First-principles data

Pd2Pt2Al (space group C2/m)
functional: HSE06 hybrid DFT
formation enthalpy: -0.62 eV per atom

Ti4ZnC2P (space group P-6m2)
functional: MACE-MPA-0 (machine-learned potential)
formation enthalpy: -0.82 eV per atom

Cu2ZnAl2Se5 (space group Cm)
functional: AM05
remark: doubtful: it includes the strain energy of another functional's geometry
formation enthalpy: -0.53 eV per atom

MgTaRh2 (space group I4/mmm)
functional: r2SCAN meta-GGA
formation enthalpy: -0.62 eV per atom

Lu2Ni2Te (space group P-6m2)
functional: DFT (PBEsol)
formation enthalpy: -0.74 eV per atom

Mg3Zn2O5 (space group R-3m)
functional: WC
formation enthalpy: -2.34 eV per atom

Mn2InB2 (space group Cmmm)
functional: BEEF-vdW
formation enthalpy: -0.15 eV per atom

Cu2MnI4 (space group I-42m)
functional: HSE06 hybrid DFT
formation enthalpy: -0.68 eV per atom

TaNi2B4 (space group Immm)
functional: SCAN+rVV10
remark: doubtful: it includes the strain energy of another functional's geometry
formation enthalpy: -0.42 eV per atom

LaYCu2Al6 (space group Amm2)
functional: mBEEF
remark: doubtful: it includes the strain energy of another functional's geometry
formation enthalpy: -0.52 eV per atom

CuPtF6 (space group R-3)
functional: DFT (PBEsol)
formation enthalpy: -1.39 eV per atom

Pt8Co2ZnHg (space group I4/mmm)
functional: DFT (PBEsol)
formation enthalpy: -0.12 eV per atom

Pb3SiGe8 (space group P1)
functional: r2SCAN meta-GGA
formation enthalpy: 0.16 eV per atom

MgIn2SnS4 (space group I-42m)
functional: PET-OMAD-S (machine-learned potential)
formation enthalpy: -0.58 eV per atom

MgCdRh2N2 (space group P4/mmm)
functional: r2SCAN meta-GGA
formation enthalpy: 0.03 eV per atom

ScNiRhSi2 (space group I-4m2)
functional: r2SCAN-L
formation enthalpy: -0.82 eV per atom

Ag3Hg2In3Te8 (space group P-4)
functional: r2SCAN+rVV10+SOC
remark: doubtful: it includes the strain energy of another functional's geometry
formation enthalpy: -0.28 eV per atom

CaSiAs2 (space group I-42d)
functional: TM
formation enthalpy: -0.60 eV per atom

InGa3P2As2 (space group Amm2)
functional: DFT-LDA
formation enthalpy: -0.30 eV per atom

In2PbBr6 (space group R3)
functional: PET-MAD-S 1.6 (machine-learned potential)
formation enthalpy: -1.09 eV per atom

GaAl2As3 (space group P3m1)
functional: PET-OMAD-S+D3(BJ) (machine-learned potential)
formation enthalpy: -0.33 eV per atom

Li3Sc3Ag3Al2Ga (space group Imm2)
functional: rev-vdW-DF2
remark: doubtful: it includes the strain energy of another functional's geometry
formation enthalpy: -0.36 eV per atom

Pd5SbGe (space group P4/mmm)
functional: r2SCAN meta-GGA
formation enthalpy: -0.46 eV per atom

CaScCu2Pb2 (space group P-3m1)
functional: DFT (PBEsol)
formation enthalpy: -0.33 eV per atom

PdAuIn4 (space group P4/mmm)
functional: r2SCAN+rVV10
formation enthalpy: -0.39 eV per atom

Rb2Ba2BiSb (space group P-4m2)
functional: HSE06 hybrid DFT
formation enthalpy: -0.80 eV per atom

Mo2Ru2CoIrSi6 (space group Fmm2)
functional: r2SCAN meta-GGA
formation enthalpy: -0.32 eV per atom

LaAg2Au2 (space group Immm)
functional: HSE06 hybrid DFT
formation enthalpy: -0.43 eV per atom

Hf3MoN (space group Pm-3m)
functional: DFT (PBEsol)
formation enthalpy: -0.69 eV per atom

Hg4As5P3 (space group P1)
functional: AM05
formation enthalpy: 0.05 eV per atom

Ti2NbPt (space group Fm-3m)
functional: optB86b-vdW
formation enthalpy: -0.56 eV per atom

FrLuS2 (space group P6_3/mmc)
functional: r2SCAN meta-GGA
formation enthalpy: -2.06 eV per atom